Calculated properties

crystal	case	method	D(E) averaged from about 0.4 eV below to about 0.4 eV above E_F [states/eV per atom]
α-Sn	neutral Cu in an interstitial position, 32-atom cell	LDA	0.160